crystal; symmetry; functional; remark; result
InGaAs (In fraction 0.375)/Al0.625Ga0.375As0.75Sb0.25 heterojunction on In0.125Al0.875As(001); -; HSE06+SOC; -; "band offset CBM(Al0.625Ga0.375As0.75Sb0.25) − CBM(In0.375Ga0.625As) 0.725 eV; band offset VBM(In0.375Ga0.625As) − VBM(Al0.625Ga0.375As0.75Sb0.25) 0.0335 eV; calculated bandgap of In0.375Ga0.625As 0.788 eV; calculated bandgap of Al0.625Ga0.375As0.75Sb0.25 1.55 eV"
ZrSeS/WSi2N4 van der Waals heterostructure; -; r2SCAN+rVV10; -; "binding energy per unit area 16.8 meV Å⁻²; separation between the two sheets 3.30 angstrom; interface dipole 0.115 eV"
TiGe2 (111) (Fddd) contact to CaO (100) (Fm-3m); -; r2SCAN+rVV10 with HSE06 band edges; this method failed a lab check: a barrier's change between two metals on one substrate; "Schottky barrier Φn 2.80 eV; Schottky barrier Φp 2.51 eV"
HoHg (100) (Pm-3m)/LiF (100) (Fm-3m); -; r2SCAN+rVV10; -; "minimum interfacial distance 2.34 angstrom; interface dipole 2.41 eV"
β-Ga2O3/β-Al0.75In0.5Ga0.75O3 heterojunction on β-Ga2O3(−201); -; a dielectric-dependent hybrid+SOC; -; "band offset CBM(β-Al0.75In0.5Ga0.75O3) − CBM(β-Ga2O3) 0.180 eV; calculated bandgap of β-Ga2O3 5.05 eV; calculated bandgap of β-Al0.75In0.5Ga0.75O3 4.97 eV"
RbLaO2 (0001) (R-3m) covered by MgF2 (110) (P42/mnm); -; r2SCAN+rVV10 with HSE06 band edges; -; "band offset VBM(MgF2) − VBM(RbLaO2) -8.40 eV; band offset CBM(MgF2) − CBM(RbLaO2) -3.51 eV"
Os(0001) on Ta2C(01−11) (anti-CdI2 structure); -; r2SCAN+rVV10; -; "work of separation W_sep 4.78 J/m^2; work of adhesion (limited to the metal's work of cohesion) 4.78 J/m^2; equilibrium contact angle 71.9 deg; separation between the metal and substrate slabs 2.22 angstrom"
CoF2 (100) (P42/mnm) covered by ZnF2 (100) (P42/mnm); -; r2SCAN+rVV10 with HSE06 band edges; -; "band offset VBM(ZnF2) − VBM(CoF2) -2.21 eV; band offset CBM(ZnF2) − CBM(CoF2) -1.02 eV"
Os (10-11) (P63/mmc) contact to AgCd2GaS4 (010) (Pmn21); -; r2SCAN+rVV10 with HSE06 band edges; this method failed a lab check: a barrier's change between two metals on one substrate; "Schottky barrier Φn 0.398 eV; Schottky barrier Φp 1.83 eV"
InGaTeO6; P42nm, tetragonal; the Wannier-Mott model (on r2SCAN's masses and permittivity); by the Wannier-Mott model; calculated electron–hole binding energy counted in the optical gap E_opt 0.17 eV
LaZn (110) (Pm-3m) contact to AlN (11-20) (P63mc); -; r2SCAN+rVV10 with HSE06 band edges; this method failed a lab check: a barrier's change between two metals on one substrate; "Schottky barrier Φn 2.72 eV; Schottky barrier Φp 2.92 eV"
TaNi3 (100) (Pmmn)/GeSe (100) (Pnma); -; r2SCAN+rVV10; -; "minimum interfacial distance 2.38 angstrom; interface dipole 0.876 eV"
Tl on SiGe(001); -; r2SCAN with HSE06 band edges; this method failed a lab check: a barrier's change between two nitrides or other such compounds on Si or Ge; "Schottky barrier Φn 0.850 eV; Schottky barrier Φp 0.184 eV"
Ir (001) in contact with Pb-terminated tetragonal perovskite-structured PbTiO3 (100); -; r2SCAN+rVV10; -; separation between the metal and substrate slabs 2.39 angstrom
FeNi (100) (P4/mmm)/SrZrO3 (110) (Pm-3m); -; r2SCAN+rVV10; -; "minimum interfacial distance 1.90 angstrom; interface dipole 1.20 eV"
MnTe (10-10) (P63/mmc) covered by ZnTe (100) (F-43m), lattice match 2; -; r2SCAN+rVV10 with HSE06 band edges; -; "band offset VBM(ZnTe) − VBM(MnTe) -0.779 eV; band offset CBM(ZnTe) − CBM(MnTe) 0.190 eV"